DFT-HSE06 run on HfTiIr2Zn2Ga2 in P-4m2 finished: calculated minimum direct band gap = 0.791 eV
DFT-HSE06 run on TiCu₄TeS₃ in Cm finished: avg. distance from S to its 5 NNs = 2.348 Å, avg. distance from Te to its 5 NNs = 2.605 Å
DFT-r2SCAN run on 33R-SiC, +1.5% biaxial strain in the (0001) plane finished: softest optical mode frequency at q = 0 (negative if unstable) = 85.90 cm-1, mean electronic dielectric constant ε_∞ = 6.681, n_avg (long-wavelength limit, mean over directions) = 2.585, signed birefringence (n_ε − n_ω) = 0.015; vs measured: unstrained SiC (hexagonal (synthetic moissanite), P63mc): size of the birefringence 0.043 (single crystal, at 589 nm); unstrained SiC (phase not stated): electronic permittivity 6.52 (300 K); unstrained SiC (wurtzite, P63mc): refractive index 2.648 (at 589.5 nm)
DFT-PBEsol run on Ga₂CuLiSe₂S₂ in C2, -1.2% biaxial strain in the (010) plane (remark: without LO-TO splitting) finished: highest Γ-point phonon frequency = 425 cm-1
DFT-r2SCAN run on VTi₃C₂As₂ in P3m1 finished: average volume per atom = 12.9 Å³/atom
optB86b-vdW run on W₃TiC₄ (tungsten titanium carbide) in Cmmm finished: average volume per atom = 10.3 Å³/atom
DFT (LDA) run on WVS3Te in P3m1 (remark: doubtful: it includes the strain energy of another functional's geometry) finished: ΔE_f = -0.76 eV per atom
DFT-r2SCAN run on Zn₅Hg₃S₇Se in P3m1 finished: density = 5.749 g/cc, avg. NN distance r_NN = 2.391 Å, cell length a = 3.952 Å, length of lattice vector c = 26.31 Å, mean distance between the mercury site and the 4 closest atoms = 2.528 Å
N12 run on K₆OTe₂ in Fm3̄m finished: average volume per atom = 34.1 Å³/atom
PET-OMat-S (machine-learned potential) run on Ba₂PBr in R3̄m, on the lattice of Ba2PCl (remark: without LO-TO splitting) finished: highest Γ-point phonon frequency = 214 cm-1
vdW-DF-cx run on WOCl₄ in I4 finished: calculated electronic band gap = 1.76 eV
DFT-r2SCAN run on BaInCu2 in R3m finished: density = 6.252 g/cc, avg. NN distance r_NN = 2.799 Å, cell length a = 4.390 Å, length of lattice vector c = 18.11 Å, mean distance between the indium site and the 6 closest atoms = 2.702 Å